Calculated properties

1. Sn2HgMgP4 (I-4): r2SCAN cell volume per atom 25.2 Å³/atom
2. ZrGeO4 (Cmmm): rSCAN formation energy from the elements -2.72 eV/atom